First-principles data

## Zr2V4TaMoGe4 (I4mm)
DFT-PBEsol results
computed band gap: 0.0 eV

## Al4Cu2Rh (Cmmm, orthorhombic)
WC results
density of states within about 0.2 eV of the Fermi level: 0.244 states/eV per atom

## Al2In4Sb3As3 (P-4m2, tetragonal), -2.4% (001) biaxial strain
hybrid DFT (HSE06) results
computed smallest direct gap: 0.398 eV
median energy of the optical transitions: 4.064 eV

## PbCuYS3 (P2_1/m, monoclinic)
hybrid DFT (HSE06) results
computed smallest direct gap: 2.620 eV

## Ca6SiGeO2 (P4/mmm)
DFT (r2SCAN) results
bulk modulus: 65 GPa

## CoK5SeO2 (P4/mmm, tetragonal)
DFT (r2SCAN) results
formation energy: -1.3 eV per atom

## Ni2Co3 (P4/mmm, tetragonal), +2.25% (110) biaxial strain
DFT-PBEsol results
density of states within about 0.2 eV of the Fermi level: 1.109 states/eV per atom
spin polarisation near the Fermi level: -72.26 %
largest spin moment on one atom: 1.737 μB
energy relative to the unstrained cell: 8.526 meV/atom
mean in-plane stress, positive in tension: 5.551 GPa

## CrTa8 (I4/mmm, tetragonal)
BEEF-vdW results
density of states within about 0.2 eV of the Fermi level: 1.325 states/eV per atom